formula; system; functional; result
gas-phase reaction Hf(CH3O)(MeCp)2(CH3) + Si(OH)(NH2)3 → Hf(OSi(NH2)3)(CH3O)(MeCp)2 + CH4; "second reactant: a molecular model of a silanol on nitride; surface modeled: silicon nitride"; ωB97X-D3(BJ); "new Hf–O bond length in the first product 1.98 Å; MBO(Hf–O) for the new bond in the first product 0.93; q_Hf (Hirshfeld, product 1) 0.63 e; r(H–C) for the bond formed in the second product 1.10 Å; Mayer bond index for the H-C bond formed in the second product 1.00"
the gas-phase silylation Hf(CH3O)4 + Si2H6 → Hf(CH3O)3(SiH3) + SiH3OCH3; -; ωB97X-D3(BJ); "length of the first reactant's hafnium–oxygen bond undergoing reaction 1.93 Å; Mayer bond order of the reacting Hf-O bond in the first reactant 0.98; Hirshfeld partial charge on the Hf atom of the first reactant 0.88 e; length of the reacting Si–Si bond in the second reactant 2.33 Å; order of the reacting silicon-silicon bond in the second reactant from Mayer analysis 0.95; Hirshfeld partial charge on Si at the reaction site of the second reactant 0.2 e"
post-reaction complex for the gas-phase ligand metathesis Hf(CH₃O)₄ + AlH₃ → HfH(CH₃O)₃ + AlH₂(CH₃O); singlet; ωB97X-D3(BJ); "Hf–O distance (bond broken in the reaction) 2.17 Å; Mayer bond index of the Hf-O bond that the reaction cleaves 0.46; Al–H distance (bond broken in the reaction) 4.05 Å; Mayer bond index of the Al-H bond that the reaction cleaves 0.00; Hf-H bond distance (bond that forms during the reaction) 1.85 Å; Mayer bond order of the new Hf–H bond made by the reaction 0.98"
second transition state for Hf–O bond cleavage in Hf(OH)₃-OHf(OH)₃ (HfO₂ cluster model) by H₂SO₄ in aqueous solution; "3 further explicit waters, etchant at 1 mol/L, its parts already together, a path on which the metal first binds the new group; at this point: H transfer"; B3LYP-D4/C-PCM; "interatomic distance r(Hf-O) for the bond to the departing group 2.289 Å; magnitude of the imaginary wavenumber 694 cm⁻¹"
the gas-phase reaction Hf(CH3)2Cp2 + HOSiH2OSiH2OH → Hf(OSiH2OSiH2OH)(CH3)Cp2 + CH4; "second reactant: a molecular model of a pair of neighbouring silanols; surface modeled: silica"; ωB97X-D3(BJ); "new Hf–O bond length in the first product 1.98 Å; MBO(Hf–O) for the new bond in the first product 0.94; q_Hf (Hirshfeld, product 1) 0.59 e; r(H–C) for the bond formed in the second product 1.10 Å; Mayer bond index for the H-C bond formed in the second product 1.00"
second transition state for Hf–O bond cleavage in Hf(OH)₃-OHf(OH)₃ (HfO₂ cluster model) by HCl in aqueous solution; "3 further explicit waters, etchant at 1 mol/L, its parts already together, a path on which the metal first binds the new group; at this point: Hf-O breaks"; B3LYP-D4/C-PCM; "interatomic distance r(Hf-O) for the bond to the departing group 3.045 Å; magnitude of the imaginary wavenumber 95 cm⁻¹"
gaseous HfOF; name: fluorooxohafnium; ωB97X-D3(BJ); "d(Hf–O) 1.742 Å; d(Hf–F) 1.920 Å; F–Hf–O interatomic angle 111 °"
gaseous Hf(OMe)2; name: dimethoxohafnium; ωB97X-D3(BJ); "Hf–O distance (center to ligand) 1.906 Å; O–Hf–O angle 147 °"
second transition state in the aqueous cleavage of the Hf-O bond of Hf(OH)3-OSi(OH)3 (a cluster model of a silicate of Hf) by HCl; "3 further explicit waters, etchant at 1 mol/L, its parts already together, a path on which the metal first binds the new group; at this point: 2 H transfers"; B3LYP-D4/C-PCM; "interatomic distance r(Hf-O) for the bond to the departing group 2.216 Å; magnitude of the imaginary wavenumber 691 cm⁻¹"
the first intermediate in the aqueous cleavage of the Hf-O bond of Hf(OH)3-OHf(OH)3 (a cluster model of HfO2) by HO2⁻ (keeping its O-O bond); "3 further explicit waters, etchant at 1 mol/L, a path on which the metal first binds the new group; at this point: with the bond whole and a new group other than water on the metal"; B3LYP-D4/C-PCM; interatomic distance r(Hf-O) for the bond to the departing group 2.199 Å
gaseous HfOF2⁺; doublet, cation of: difluorooxohafnium; ωB97X-D3(BJ); "d(Hf–O) 1.936 Å; Hf–F distance (center to ligand) 1.849 Å; F–Hf–F angle 115 °; F–Hf–O interatomic angle 109 °"
second transition state in the aqueous cleavage of the Hf-O bond of Hf(OH)3-OTi(OH)3 (a cluster model of doped or mixed HfO2) by HF with H3O⁺; "3 further explicit waters, etchant at 1 mol/L, its parts already together, a path on which the metal first binds the new group; at this point: 2 H transfers"; B3LYP-D4/C-PCM; "interatomic distance r(Hf-O) for the bond to the departing group 2.195 Å; magnitude of the imaginary wavenumber 816 cm⁻¹"
the intermediate in the aqueous cleavage of the Hf-O bond of Hf(OH)3-OAl(OH)2(H2O) (a cluster model of doped or mixed HfO2) by HCl; "3 further explicit waters, etchant at 1 mol/L, its parts already together, a path on which the metal first binds the new group; at this point: with the bond whole and a new group other than water on the metal"; B3LYP-D4/C-PCM; "interatomic distance r(Hf-O) for the bond to the departing group 2.188 Å; length of the new Hf-Cl bond 2.504 Å; angle of the new bond relative to the bond to the leaving group 163 °"
gaseous Hf(OH)2⁻; doublet, anion of: dihydroxohafnium; ωB97X-D3(BJ); "Hf–O distance (center to ligand) 1.986 Å; O–Hf–O angle 178 °"
gas-phase reaction HfCp2Cl2 + HOSiH2OSiH2OH → Hf(OSiH2OSiH2OH)Cp2Cl + HCl; "second reactant: a molecular model of a pair of neighbouring silanols; surface modeled: silica"; ωB97X-D3(BJ); "new Hf–O bond length in the first product 1.97 Å; MBO(Hf–O) for the new bond in the first product 0.96; new H–O bond length in the first product 0.97 Å; MBO(H–O) for the new bond in the first product 0.90; q_Hf (Hirshfeld, product 1) 0.59 e; r(H–Cl) for the bond formed in the second product 1.28 Å"
second intermediate in the aqueous cleavage of the Hf-O bond of Hf(OH)3-OZr(OH)3 (a cluster model of doped or mixed HfO2) by HF with H3O⁺; "3 further explicit waters, etchant at 1 mol/L, its parts already together, a path on which the metal first binds the new group; at this point: with the bond whole and a new group other than water on the metal"; B3LYP-D4/C-PCM; "interatomic distance r(Hf-O) for the bond to the departing group 2.168 Å; length of the new Hf-F bond 1.993 Å; angle of the new bond relative to the bond to the leaving group 88 °"
gas-phase reaction Hf(CH3O)3Cp + Si(OH)2(OSiH3)2 → Hf(OSi(OH)(OSiH3)2)(CH3O)2Cp + CH3OH; "second reactant: a molecular model of a geminal silanol; surface modeled: silica"; ωB97X-D3(BJ); "new Hf–O bond length in the first product 1.99 Å; MBO(Hf–O) for the new bond in the first product 0.85; q_Hf (Hirshfeld, product 1) 0.75 e; r(H–O) for the bond formed in the second product 0.96 Å; Mayer bond index for the H-O bond formed in the second product 0.98"
gaseous Hf(OtBu)4; -; PBE0-D3(BJ); "R(Hf-O), central atom-ligand 1.914 Å; q(Hf) of the central atom, IAO 1.53 e; QTAIM atomic charge q(Hf) at the central atom 2.68 e"
intermediate minimum on the potential energy surface for the gas-phase ligand exchange Hf(CH₃O)₄ + Al(CH₃)₃ → Hf(CH₃O)₃(CH₃) + Al(CH₃O)(CH₃)₂; singlet, with both the old and the new bonds; ωB97X-D3(BJ); "Hf–O distance (bond broken in the reaction) 2.09 Å; Mayer bond index of the Hf-O bond that the reaction cleaves 0.60; Al–C distance (bond broken in the reaction) 2.04 Å; Mayer bond index of the Al-C bond that the reaction cleaves 0.78; Hf-C bond distance (bond that forms during the reaction) 2.61 Å; Mayer bond order of the new Hf–C bond made by the reaction 0.31"
fourth transition state in the aqueous cleavage of the Hf-O bond of Hf(OH)3-OZr(OH)3 (a cluster model of doped or mixed HfO2) by HF2⁻; "3 further explicit waters, etchant at 1 mol/L, a path on which the metal first binds the new group; at this point: Hf-O breaks"; B3LYP-D4/C-PCM; "interatomic distance r(Hf-O) for the bond to the departing group 3.330 Å; magnitude of the imaginary wavenumber 72 cm⁻¹"
transition state in the aqueous cleavage of the Hf-O bond of Hf(OH)3-OSi(OH)3 (a cluster model of a silicate of Hf) by acid hydrolysis with H3O⁺; "3 further explicit waters, etchant at 1 mol/L, hydrolysis; at this point: Hf-O breaks"; B3LYP-D4/C-PCM; "interatomic distance r(Hf-O) for the bond to the departing group 3.239 Å; magnitude of the imaginary wavenumber 85 cm⁻¹"
transition state of the gas-phase reaction Hf(CH3O)3Cp + C6H5OH → Hf(OC6H5)(CH3O)2Cp + CH3OH; "singlet path; second reactant: a molecular model of a phenolic hydroxyl; surface modeled: an oxidised carbon mask, or a resist"; ωB97X-D3(BJ); "r_Hf–O (breaking bond) 2.17 Å; MBO of the breaking Hf–O bond 0.56; r_H–O (breaking bond) 1.20 Å; MBO of the breaking H–O bond 0.47; incipient Hf–O bond distance 2.33 Å; Hf–O Mayer bond order (forming bond) 0.39"
second transition state in the aqueous cleavage of the Hf-O bond of Hf(OH)3-OZr(OH)3 (a cluster model of doped or mixed HfO2) by H3PO4; "3 further explicit waters, etchant at 1 mol/L, a path on which the metal first binds the new group; at this point: H transfer"; B3LYP-D4/C-PCM; "interatomic distance r(Hf-O) for the bond to the departing group 2.162 Å; magnitude of the imaginary wavenumber 933 cm⁻¹"
the gas-phase reaction Hf(CH3O)3Cp + B(OH)(OSiH3)2 → Hf(OB(OSiH3)2)(CH3O)2Cp + CH3OH; "second reactant: a molecular model of boron's hydroxyl; surface modeled: silica"; ωB97X-D3(BJ); "length of the first reactant's hafnium–oxygen bond undergoing reaction 1.94 Å; Mayer bond order of the reacting Hf-O bond in the first reactant 1.02; Hirshfeld partial charge on the Hf atom of the first reactant 0.73 e; internuclear distance of the reacting H–O bond in the second reactant 0.96 Å; Mayer's bond order for the reacting hydrogen-oxygen bond in the second-listed reactant 0.91"
the third transition state in the aqueous cleavage of the Hf-O bond of Hf(OH)3-OHf(OH)3 (a cluster model of HfO2) by HF2⁻; "3 further explicit waters, etchant at 1 mol/L, a path on which the metal first binds the new group; at this point: Hf-F forms"; B3LYP-D4/C-PCM; "interatomic distance r(Hf-O) for the bond to the departing group 2.171 Å; magnitude of the imaginary wavenumber 87 cm⁻¹; Hf···F distance for the bond being formed 2.919 Å; angle between the incoming and leaving groups at the reaction center 60 °"
third transition state in the aqueous cleavage of the Hf-O bond of Hf(OH)3-OZr(OH)3 (a cluster model of doped or mixed HfO2) by H3PO4; "3 further explicit waters, etchant at 1 mol/L, a path on which the metal first binds the new group; at this point: Hf-O forms"; B3LYP-D4/C-PCM; "interatomic distance r(Hf-O) for the bond to the departing group 2.151 Å; magnitude of the imaginary wavenumber 85 cm⁻¹; Hf···O distance for the bond being formed 2.960 Å; angle between the incoming and leaving groups at the reaction center 76 °"
product complex of the gas-phase reaction Hf(CH3O)3Cp + C6H5OH → Hf(OC6H5)(CH3O)2Cp + CH3OH; "singlet; second reactant: a molecular model of a phenolic hydroxyl; surface modeled: an oxidised carbon mask, or a resist"; ωB97X-D3(BJ); "Hf–O distance (bond broken in the reaction) 2.35 Å; Mayer bond index of the Hf-O bond that the reaction cleaves 0.34; H–O distance (bond broken in the reaction) 3.47 Å; Mayer bond index of the H-O bond that the reaction cleaves 0.00; Hf-O bond distance (bond that forms during the reaction) 2.02 Å; Mayer bond order of the new Hf–O bond made by the reaction 0.85"
transition state of the gas-phase reaction Hf(CH3CH(CH3)O)4 + SiH3OH → Hf(CH3CH(CH3)O)3(OSiH3) + CH3CH(CH3)OH; "singlet path; second reactant: a molecular model of a lone silanol, in its smallest model; surface modeled: silica"; ωB97X-D3(BJ); "r_Hf–O (breaking bond) 2.15 Å; MBO of the breaking Hf–O bond 0.58; r_H–O (breaking bond) 1.18 Å; MBO of the breaking H–O bond 0.49; incipient Hf–O bond distance 2.25 Å; Hf–O Mayer bond order (forming bond) 0.45"
the first intermediate in the aqueous cleavage of the Hf-O bond of Hf(OH)3-OY(OH)2(H2O) (a cluster model of doped or mixed HfO2) by HF with H3O⁺; "3 further explicit waters, etchant at 1 mol/L, its parts already together, a path on which the metal first binds the new group; at this point: with the bond whole and a new group other than water on the metal"; B3LYP-D4/C-PCM; "interatomic distance r(Hf-O) for the bond to the departing group 2.156 Å; length of the new Hf-F bond 2.023 Å; angle of the new bond relative to the bond to the leaving group 88 °"
transition state of the gas-phase reaction Hf(CH3O)3Cp + HOSiH2OSiH2OH → Hf(OSiH2OSiH2OH)(CH3O)2Cp + CH3OH; "singlet path; path: direct proton transfer from the second OH; second reactant: a molecular model of a pair of neighbouring silanols; surface modeled: silica"; ωB97X-D3(BJ); "incipient Hf–O bond distance 2.44 Å; Hf–O Mayer bond order (forming bond) 0.34; H-O distance (shorter forming bond) 1.34 Å; H-O Mayer bond order (shorter forming bond) 0.31; H-O distance (longer forming bond) 2.85 Å; H-O Mayer bond order (longer forming bond) 0.00"
the transition state in the aqueous cleavage of the Hf-O bond of Hf(OH)3-OHf(OH)3 (a cluster model of HfO2) by acid hydrolysis with H3O⁺; "no further explicit waters, etchant at 1 mol/L, hydrolysis; at this point: Hf-O breaks"; B3LYP-D4/C-PCM; "interatomic distance r(Hf-O) for the bond to the departing group 3.424 Å; magnitude of the imaginary wavenumber 38 cm⁻¹"
gaseous Hf(OH)2⁺; doublet, cation of: dihydroxohafnium; ωB97X-D3(BJ); "Hf–O distance (center to ligand) 1.851 Å; O–Hf–O angle 115 °"